crystal & theory & remark & adsorption energy at the step's foot, from the free atom (negative if bound) [eV] \\
\hline
a single Ru adatom at an A step (with a square microfacet), with Sb in every third site of its edge, of Ru(0001) & PBEsol & the same calculation in r2SCAN+rVV10 missed its lab check on metal adatoms; the adatom is metastable, as it's lower once it enters or rearranges the surface; functionals disagree on its spin; the added element's arrangement is assumed & -7.345 \\
isolated Ir adatom at an Ni-alloyed A-type step edge on Ir(111) (Ni in alternate edge sites) & RPBE & the same calculation in r2SCAN+rVV10 missed its lab check on metal adatoms; the adatom is metastable, as it's lower once it enters or rearranges the surface; the added element's arrangement is assumed & -5.938 \\